Computed values

[DFT-r2SCAN] Sc6Co5Pd [Cmmm]: formation enthalpy = -0.41 eV atom⁻¹
[DFT-HSE06] Gd2FrF7 [No. 65]: calculated band-gap energy = 8.35 eV
[r2SCAN+rVV10] IrLa2Te [No. 166]: Te 5s orbital occupancy per atom = 1.6, occupied Te 5s band center relative to the Fermi level = -11.33 eV, Te 5p orbital occupancy per atom = 4.4, occupied Te 5p band center relative to the Fermi level = -2.98 eV
[r2SCAN+rVV10] MgAg2P2S6 [No. 15]: effective mass of electrons = 0.38 m_0
[DFT-r2SCAN] GaPd6Se2 [No. 107]: volume-normalised absorption cross-section of a small spherical particle in water over 400–700 nm = 18 μm²/μm³, volume-normalised absorption cross-section of a small spherical particle in water over 700–1350 nm = 3.6 μm²/μm³
[r2SCAN+rVV10] Ca2SeAt2 [No. 166]: calculated minimum direct band gap = 3.40 eV, calculated E_g (with SOC) = 1.90 eV, calculated lowest direct bandgap including spin-orbit interaction = 2.66 eV
[DFT-HSE06] ordered MoSe1.5S0.5 [No. 156]: calculated minimum direct band gap = 1.50 eV, calculated E_g (with SOC) = 1.20 eV
[DFT-r2SCAN] FrSr(BH4)3 [P21212]: convex hull distance ΔE_hull = 0.0 meV per atom, calculated density = 2.96 g cm⁻³, spin-orbit-corrected formation energy per atom = -0.453 eV atom⁻¹
[r2SCAN+rVV10] In5Cl9 [No. 167]: m_n* parallel to the (001) plane = 0.65 m_0, c-axis electron effective mass = 0.52 m_0
[r2SCAN+rVV10] C6H16Cl6N4O4Re [P-1]: modulus of the Re atomic spin moment with SO coupling = 1.78 μ_B, total spin magnetic moment with spin-orbit coupling = 2.94 μB per formula unit
[r2SCAN+U] Cr2Cs6O7 [No. 14]: separation of the two highest valence bands in the VBM spin channel = 0.00 eV
[DFT-r2SCAN] RhScLa [No. 129] (remark: elastically unstable): stiffness matrix element C11 = 89.2 GPa, stiffness matrix element C12 = 58.2 GPa, stiffness matrix element C13 = 64.2 GPa, stiffness matrix element C33 = 117 GPa, stiffness matrix element C44 = -10.0 GPa, stiffness matrix element C66 = 23.8 GPa
[DFT-r2SCAN] Sr2Pd5As3 [Ibam]: nearest-neighbour bond length d(Pd–As) = 2.46 Å, nearest-neighbour bond length d(Sr–Pd) = 3.25 Å
[r2SCAN+rVV10] Bi2CdCs4 [No. 166]: nearest-neighbour bond length d(Cd–Bi) = 2.73 Å, nearest-neighbour bond length d(Cs–Bi) = 3.82 Å, nearest-neighbour bond length d(Cs–Cd) = 4.04 Å
[DFT-HSE06] BaCoCm2S5 [No. 140]: calculated band-gap energy = 1.93 eV
[r2SCAN+U] MnCaO2 [No. 59]: convex hull distance ΔE_hull = 19 meV per atom, calculated density = 4.29 g cm⁻³
[DFT-r2SCAN] CoLaSiN [No. 129]: N(E_F) = 0.36 per eV per atom
[r2SCAN+U] MoHf2O6 [No. 2]: mean net atomic charge of Hf from Bader analysis = 2.72 e, mean net atomic charge of Mo from Bader analysis = 2.39 e, mean net atomic charge of O from Bader analysis = -1.30 e
[r2SCAN+rVV10] RhSr6Sb2 [No. 189]: Drude plasma frequency = 0.91 eV, √⟨v_F²⟩ = 1.30 ×10⁵ m/s, λ × ρ_0 = 99.7 ×10⁻¹⁶ Ω m², plasma frequency along the direction where it is lowest = 0.53 eV, largest intraband plasma frequency = 1.39 eV, ρλ along the most favorable axis = 51.1 ×10⁻¹⁶ Ω m²
[r2SCAN+rVV10] SnSbTe4 [No. 12]: calculated density = 6.66 g cm⁻³
[DFT-r2SCAN] shandite-type Pb2Rh3Se2: absorptive part of the interband relative permittivity at 0.5 eV = 39, absorptive part of the interband relative permittivity at 0.75 eV = 34, absorptive part of the interband relative permittivity at 1 eV = 40, absorptive part of the interband relative permittivity at 1.25 eV = 28, absorptive part of the interband relative permittivity at 1.5 eV = 21, absorptive part of the interband relative permittivity at 2 eV = 14
[DFT-r2SCAN] Hf2ZrFe [Cmcm]: atomic volume = 19.7 Å³/atom
[DFT-r2SCAN] Zn2Cu2Sc [No. 139]: position of the reflectivity dip = 450 nm, reflectivity at the dip wavelength = 46 %
[DFT-r2SCAN] NiCu3 [R-3m]: formation enthalpy = 0.07 eV atom⁻¹
[DFT-r2SCAN] Ga5FeHf [No. 123]: Drude plasma frequency = 3.72 eV, √⟨v_F²⟩ = 4.85 ×10⁵ m/s, λ × ρ_0 = 18.6 ×10⁻¹⁶ Ω m², plasma frequency along the direction where it is lowest = 3.16 eV, largest intraband plasma frequency = 3.98 eV, ρλ along the most favorable axis = 16.5 ×10⁻¹⁶ Ω m²
[DFT-r2SCAN] Ag16Ca6P [No. 229]: absorptive part of the interband relative permittivity at 0.5 eV = 91, absorptive part of the interband relative permittivity at 0.75 eV = 50, absorptive part of the interband relative permittivity at 1 eV = 39, absorptive part of the interband relative permittivity at 1.25 eV = 32, absorptive part of the interband relative permittivity at 1.5 eV = 21, absorptive part of the interband relative permittivity at 2 eV = 9.2
[DFT-r2SCAN] orthorhombic BeSiN2 [Pna21]: effective mass of electrons = 0.49 m_0
[DFT-r2SCAN] Ni16Zr3Ho5As12 [No. 189]: Ho 5d orbital occupancy per atom = 2.3, Zr 4d orbital occupancy per atom = 3.3, occupied Zr 4d band center relative to the Fermi level = -3.14 eV, Ni 3d orbital occupancy per atom = 8.9, occupied Ni 3d band center relative to the Fermi level = -2.12 eV, As 4s orbital occupancy per atom = 1.5
[r2SCAN+U] NiSr3Ge2O8 [No. 164]: separation of the two highest valence bands in the VBM spin channel = 0.07 eV
[DFT-r2SCAN] SnMg7 [No. 139]: N(E_F) = 0.37 per eV per atom
[DFT-r2SCAN] Al2VTi [No. 139]: 3d-projected local density of states at the Fermi level per eV per titanium atom = 0.59, 3d-projected local density of states at the Fermi level per eV per vanadium atom = 0.80, 3p-projected local density of states at the Fermi level per eV per aluminum atom = 0.14
[DFT-r2SCAN] lanthanum fluoride molybdate [No. 12]: atomic volume = 18.6 Å³/atom